DFT results

Within PBEsol, the (001) surface of Ca4PdIn (C2/c) (8.4 Å film) is found to have a density of states within about 0.2 eV of the Fermi level of 0.696 states/eV per atom. the orthorhombic Ga$_2$Ta$_3$Zr (110) surface (Fmm2) (6.7 Å film) was studied in r2SCAN, where its density of states within about 0.2 eV of the Fermi level equals 0.838 states/eV per atom. Within PBEsol, the tetragonal Co$_2$Fe$_6$N (101) surface (I4/mmm) (8.2 Å film) is found to have a density of states within about 0.2 eV of the Fermi level of 0.997 states/eV per atom, a spin polarisation near the Fermi level of -44.31 % and a largest spin moment on one atom of 2.369 μB. Within r2SCAN, a (100)-oriented film of InScZr (about 8 Å thick, with Ga for the outermost In) is found to have a density of states within about 0.2 eV of the Fermi level of 1.001 states/eV per atom. Within HSE06, orthorhombic B$_2$TiW (Pmc2$_1$) is found to have a density of states within about 0.2 eV of the Fermi level of 0.138 states/eV per atom. the orthorhombic C$_2$MoW (100) surface (Imm2) (4.3 Å film) was studied in r2SCAN, where its density of states within about 0.2 eV of the Fermi level equals 0.661 states/eV per atom. the tetragonal Ca$_2$Pd$_3$ (100) surface (P4/mbm) (10.5 Å film) was studied in HISS, where its density of states within about 0.2 eV of the Fermi level equals 0.269 states/eV per atom. The (11-20) surface of SrAs (P-6m2) (7.2 Å film) was studied in PBEsol (remark: doubtful), where its density of states within about 0.2 eV of the Fermi level equals 0.517 states/eV per atom. the monoclinic Cu$_2$In$_2$Sb (100) surface (C2/m) (4.3 Å film) was studied in optB86b-vdW, where its density of states within about 0.2 eV of the Fermi level equals 0.758 states/eV per atom. The (11-20) surface of SrPtPdO6 (P312) (10.4 Å film) was studied in mBEEF, where its density of states within about 0.2 eV of the Fermi level equals 0.895 states/eV per atom. The (101) surface of MoSi2-type Ti2Pd (I4/mmm) (11.8 Å film) was studied in r2SCAN+SOC, where its density of states within about 0.2 eV of the Fermi level equals 0.927 states/eV per atom. Within HSE06, CdSn4Te5 (I4) is found to have a density of states within about 0.2 eV of the Fermi level of 0.082 states/eV per atom. the cubic BaNiSn (001) surface (P2$_1$3) (3.4 Å film) was studied in r2SCAN (remark: doubtful), where its density of states within about 0.2 eV of the Fermi level equals 1.046 states/eV per atom. the tetragonal Ge$_2$Ni$_2$Sc (100) surface (I4/mmm) (3.9 Å film) was studied in PBEsol, where its density of states within about 0.2 eV of the Fermi level equals 0.667 states/eV per atom. A sheet of Ni5AlSe2 (I4/mmm) (3 layers) was studied in LDA, where its density of states within about 0.2 eV of the Fermi level equals 0.491 states/eV per atom. Within r2SCAN+SOC, the orthorhombic GeNbPt (001) surface (Pnma) (3.7 Å film) is found to have a density of states within about 0.2 eV of the Fermi level of 0.743 states/eV per atom. tetragonal AsNi$_5$Zn$_2$ (I4/mmm) was studied in HSE12s, where its density of states within about 0.2 eV of the Fermi level equals 0.361 states/eV per atom. the tetragonal Co$_3$Fe$_4$Pd (100) surface (I4/mmm) (5.8 Å film) was studied in HISS, where its density of states within about 0.2 eV of the Fermi level equals 0.236 states/eV per atom, its spin polarisation near the Fermi level equals 34.86 % and its largest spin moment on one atom equals 3.393 μB. Within PBEsol, the hexagonal C$_2$SbSnZr$_4$ (11$\bar{2}$0) surface (P$\bar{6}$m2) (6.7 Å film) is found to have a density of states within about 0.2 eV of the Fermi level of 0.617 states/eV per atom. the cubic FeMn$_2$Sn (110) surface (F$\bar{4}$3m) (6.3 Å film) was studied in PBEsol, where its density of states within about 0.2 eV of the Fermi level equals 1.029 states/eV per atom, its spin polarisation near the Fermi level equals 2.91 % and its largest spin moment on one atom equals 3.360 μB. the cubic AlCoNbNi (110) surface (F$\bar{4}$3m) (4.2 Å film) was studied in PBEsol, where its density of states within about 0.2 eV of the Fermi level equals 1.125 states/eV per atom, its spin polarisation near the Fermi level equals -3.00 % and its largest spin moment on one atom equals 0.145 μB. Within HSE06, the monoclinic CuGeHf$_2$ (010) surface (P2$_1$/m) (3.7 Å film) is found to have a density of states within about 0.2 eV of the Fermi level of 0.765 states/eV per atom. tetragonal GaInScZr (P4mm) was studied in r2SCAN, where its density of states within about 0.2 eV of the Fermi level equals 0.900 states/eV per atom. Within optPBE-vdW, CoNi2Cu2Al5 (P4mm) is found to have a density of states within about 0.2 eV of the Fermi level of 0.336 states/eV per atom and a largest spin moment on one atom of 0.485 μB.